Formula & Space group & Case & Theory & Ordering energy from a machine-learning potential, with cells relaxed by the potential rather than by DFT [meV per atom] \\
\hline
Ag$_{4}$Li$_{5}$Sb$_{3}$ & I$\bar{4}$m2 & pair: Ag Li & a learned potential, in random cells that it relaxed and DFT didn't & 30 \\
Al$_{3}$Ca$_{3}$SrSi$_{5}$ & P3m1 & pair: Al Si & a learned potential, in random cells that it relaxed and DFT didn't & 41 \\
Os$_{3}$RuTi$_{4}$ & Im$\bar{3}$m & pair: Os Ru & a learned potential, in random cells that it relaxed and DFT didn't & 0.0 \\
CdBeAs$_{4}$ & F222 & pair: Be Cd & a learned potential, in random cells that it relaxed and DFT didn't & 39 \\
Sc$_{5}$Si$_{2}$S$_{3}$ & C2/m & pair: S Si & a learned potential, in random cells that it relaxed and DFT didn't & 29 \\
Ga$_{2}$InNi$_{3}$ & P6/mmm & pair: Ga In & a learned potential, in random cells that it relaxed and DFT didn't & 24 \\
In$_{2}$PS & P4/mmm & pair: P S & a learned potential, in random cells that it relaxed and DFT didn't & 1 \\